First-principles data

MFM capacitor at V = 0 (film: Pca21 Hf0.5Zr0.5O2 (001), both electrodes: Ag (110)), 8 cation layers thick, ordered alloy, fcc Ag strained to match the film, abrupt interfaces, single domain, polarization relative to cubic fluorite; r2SCAN+rVV10 (remark: not checked against measurements; the electrode is strained by up to 6.8%; an electrode reconstructed); zero-field OOP polarization of the mid-film geometry (ref. cubic fluorite): 49.8 μC/cm2; electric displacement field at the center of the film: 48.5 μC/cm2; out-of-plane strain εzz in the middle of the film (vs. bulk at the same in-plane lattice constants): -0.1 %
shorted thin-film capacitor of wurtzite-structured Zn0.67Mg0.33O(0001) with Al-terminated CoAl(001) as top and bottom electrodes, 8 cation monolayers, ordered supercell with zigzag chains of the less abundant cation, CsCl-type CoAl strained to match the film in-plane, single-domain; r2SCAN+rVV10 (remark: not checked against measurements; an interface reacted; carriers spilled into the film in r2SCAN+rVV10, so barriers and fields reflect a pinned band edge, not the interface); zero-field out-of-plane polarisation of the structure at the film centre, referenced to the layered hexagonal structure: 82.3 μC/cm2
(001) slab of ZrO2 in the monoclinic P21/c phase between shorted Rh(110) capacitor plates, d = 8 cation planes, strain-clamped to the polar phase, the 2-fold a axis along the polar phase's long axis, fcc Rh coherently strained to it, sharp single-domain model; r2SCAN+rVV10 (remark: not checked against measurements); zero-field OOP polarization of the mid-film geometry (ref. cubic fluorite): 0.0 μC/cm2; electric displacement field at the center of the film: 0.0 μC/cm2; out-of-plane strain εzz in the middle of the film (vs. bulk at the same in-plane lattice constants): 0.5 %
ferroelectric t-PbZr0.5Ti0.5O3(001) (P4mm) between (001)-oriented chromium plates with no voltage across them, 17 cation planes thick, ending in PbO, ordered alloy, bcc Cr strained to fit the film, abrupt single-domain model; r2SCAN+rVV10 (remark: not checked against measurements; a band edge is near the Fermi level in r2SCAN+rVV10, so carriers may spill into the film); zero-field P⊥ of the film-center structure: 86.6 μC/cm2
a shorted capacitor of polar (Pca21) Hf0.5Zr0.5O2 (001) between N-ended TiN(111) electrodes, 8 cation planes thick, ordered alloy, rock-salt TiN strained to fit the film, abrupt single-domain model, polarization counted from cubic fluorite, with 1/2 H added for each outermost cation at its top interface, polarized away from the top interface; r2SCAN+rVV10 (remark: not checked against measurements; an electrode reconstructed); zero-field OOP polarization of the mid-film geometry (ref. cubic fluorite): 76.4 μC/cm2; electric displacement field at the center of the film: 82.5 μC/cm2; out-of-plane strain εzz in the middle of the film (vs. bulk at the same in-plane lattice constants): -1.0 %
MFM capacitor at V = 0 (film: Pca21 ZrO2 (001), both electrodes: Mo (110)), 8 cation planes thick, bcc Mo strained to fit the film, abrupt single-domain model, polarization counted from cubic fluorite, with 1/2 F added for each outermost cation at its top interface, polarized away from the top interface; r2SCAN+rVV10 (remark: not checked against measurements); zero-field OOP polarization of the mid-film geometry (ref. cubic fluorite): 52.8 μC/cm2; electric displacement field at the center of the film: 52.7 μC/cm2; out-of-plane strain εzz in the middle of the film (vs. bulk at the same in-plane lattice constants): -0.1 %; average out-of-plane polar off-centering of cations relative to anions in the bulk: 0.29 Å